Calculated properties

Mo1 Ti5 [P6/mmm] by MS0 => mean density of states in a window of roughly ±0.2 eV centred on E_F 1.040 states/eV per atom
C1 S2 [Cmce] by HSE06+D3 => maximum distance from S to its first-shell neighbors 1.542 Å
Cd1 Pb3 Se2 Te2 [R-3m], cell parameters taken from Pb3ZnSe2Te2 by DFT-PBEsol (remark: doubtful) => effective mass of electrons 0.14 m_e
ordered GaP0.25As0.75 [Amm2] by rSCAN => ΔE_f -0.47 eV/atom
La1 Mn1 O6 Sb1 [P312] by r²SCAN+rVV10 (remark: without LO-TO splitting) => highest Γ-point phonon frequency 698 1/cm
B2 Mn5 Sn1 [I4/mcm] by SCAN+rVV10 => mean density of states in a window of roughly ±0.4 eV centred on E_F 0.530 states/eV per atom, electron spin polarization in an energy window around E_F 9.11 %, max. atomic spin moment m_s 2.767 μ_B
Ca2 Cu2 In3 [C2/m], cell parameters taken from Ca2Mg3Cu2 by DFT-r2SCAN => mean density of states in a window of roughly ±0.2 eV centred on E_F 0.453 states/eV per atom
post-perovskite CaPtO3, under +2.25% shear between [100] and [010] by DFT (LDA) (remark: doubtful) => harmonic mean of the directional hole effective masses 1.946 m_e
N6 Ti1 W5 [P3m1] by MACE-MPA-0 (machine-learned potential) (remark: without LO-TO splitting) => highest Γ-point phonon frequency 608 1/cm
pyrochlore In2Ge2O7, (111) biaxial strain, ε = -1.5% by PBE0 => calculated E_gap 4.03 eV; vs measured: unstrained In2Ge2O7 (C2/m): band gap = 4.43 eV
Cd3HgS4 [Amm2], -0.75% biaxial strain in the (010) plane by DFT-PBEsol => optical absorption threshold at 10 per micron 2.320 eV, 589 nm reflectivity 22.41 %, real part of the complex refractive index at 589 nm 2.744, optical extinction coefficient at a wavelength of 589 nm 0.360, real part of the complex refractive index at 193 nm 2.346, optical extinction coefficient at a wavelength of 193 nm 1.546
CaPt3B [P4mm] by PET-OMat-S (machine-learned potential) => VRH shear modulus G 41.42 GPa, isotropic Young's modulus in the Voigt–Reuss–Hill (VRH) scheme 114.1 GPa, elastic constant C11 217.3 GPa, elastic constant C12 127.1 GPa, elastic constant C13 123.9 GPa, elastic constant C33 210.6 GPa
In6 Sr1 Zn4 [P-6m2] by HISS => average volume per atom 23.2 Å³/atom
Al3 N1 P2 [P3m1] by WC => ΔE_f -0.60 eV/atom
Al1 Ga1 La1 Zn2 [Imm2] by AM05 => calculated E_gap 0.00 eV
C1 Ge1 Si4 Sn2 [P1] by optPBE-vdW (remark: doubtful: it includes the strain energy of another functional's geometry) => configurational energy relative to the ordered Cm structure containing 100% unlike pairs -88.12 meV atom⁻¹